We ran r²SCAN on triclinic Ge3WN6 (space group P-1, No. 2) (spin-unpolarized) and found that its ΔEf is -0.06 eV atom⁻¹. When monoclinic TiSnO2 (space group P2/m, No. 10) is calculated with r2SCAN+U+rVV10, the ΔEf is -2.42 eV atom⁻¹. When trigonal Sc2GeS3 (space group P-3m1, No. 164) is calculated with r²SCAN, the ΔEf is -1.40 eV atom⁻¹. When rhombohedral AgInS2 (space group R-3m, No. 166) is calculated with HSEsol, the ΔEf is -0.49 eV atom⁻¹. We ran r²SCAN on TaVFe4 (space group F-43m) and found that its ΔEf is -0.02 eV atom⁻¹. We ran r²SCAN on tetragonal NaCoAs (space group P4/nmm, No. 129) and found that its ΔEf is -0.33 eV atom⁻¹. When In3GaSb4 (space group I-42m) is calculated with r2SCAN+rVV10, the ΔEf is -0.20 eV atom⁻¹. When triclinic Ga5RuO4 (space group P-1, No. 2) is calculated with r²SCAN, the ΔEf is -1.45 eV atom⁻¹. We ran HSE06+D3 on monoclinic C2NF3 (space group P2_1/c, No. 14) and found that its ΔEf is -0.91 eV atom⁻¹. We ran r2SCAN+U+rVV10 on monoclinic Bi2NiHfO6 (space group P2_1/m, No. 11) and found that its ΔEf is -2.04 eV atom⁻¹. We ran r2SCAN+rVV10 on orthorhombic ZrAu2AsP (space group Pmmn, No. 59) and found that its ΔEf is -0.59 eV atom⁻¹. We ran r²SCAN on triclinic AuGaSiO5 (space group P1, No. 1) and found that its ΔEf is -1.76 eV atom⁻¹. When orthorhombic AuSbO2 (space group Cmcm, No. 63) is calculated with r2SCAN+rVV10, the ΔEf is -0.83 eV atom⁻¹. We ran r2SCAN+U+rVV10 on triclinic Co3O2(TeO3) (space group P-1, No. 2) and found that its ΔEf is -1.17 eV atom⁻¹. We ran r²SCAN on orthorhombic Ca2TiSe4 (space group Pbca, No. 61) and found that its ΔEf is -1.75 eV atom⁻¹. We ran r²SCAN on tetragonal ReCo2Pt (space group I-4m2, No. 119) and found that its ΔEf is 0.06 eV atom⁻¹. We ran r²SCAN on La3RuPb (space group Cmcm) and found that its ΔEf is -0.51 eV atom⁻¹. We ran r2SCAN+U+rVV10 on FeTiSnO6 (space group P-1) and found that its ΔEf is -2.17 eV atom⁻¹. When triclinic SrInO2(NO2) (space group P-1, No. 2) is calculated with r²SCAN, the ΔEf is -1.66 eV atom⁻¹. When triclinic CaZnUO5 (space group P-1, No. 2) is calculated with r²SCAN, the ΔEf is -2.94 eV atom⁻¹. We ran r2SCAN+U on rhombohedral NiCoO2 (space group R-3m, No. 166) and found that its ΔEf is -1.23 eV atom⁻¹. When D019 Fe3Sn is calculated with r²SCAN, the ΔEf is 0.07 eV atom⁻¹. When monoclinic CaMg12V5O18 (space group Cm, No. 8) is calculated with r2SCAN+U, the ΔEf is -2.78 eV atom⁻¹. We ran r2SCAN+rVV10 on monoclinic Sb2SiSe5 (space group P2_1/c, No. 14) and found that its ΔEf is -0.34 eV atom⁻¹. When triclinic Fe5B12N12Se2S3 (space group P1, No. 1) is calculated with r²SCAN, the ΔEf is -1.09 eV atom⁻¹. We ran HSE06 on K9SrMo5TcO24 (space group P1) and found that its ΔEf is -2.10 eV atom⁻¹. When orthorhombic AuGeNbO5 (space group Pca2_1, No. 29) is calculated with r2SCAN+rVV10, the ΔEf is -1.93 eV atom⁻¹. When trigonal Sc4Ge2As9 (space group P-3m1, No. 164) is calculated with r2SCAN+rVV10, the ΔEf is -0.78 eV atom⁻¹. We ran r²SCAN on YNiSi (space group P-6m2) and found that its ΔEf is -0.81 eV atom⁻¹. When AlZr2Se6 (space group R-3m) is calculated with r2SCAN+rVV10, the ΔEf is -1.22 eV atom⁻¹. When NiTeO4 (space group Pnc2) is calculated with r2SCAN+U, the ΔEf is -1.20 eV atom⁻¹. When monoclinic Zr9C (space group Pc, No. 7) is calculated with r²SCAN, the ΔEf is -0.20 eV atom⁻¹.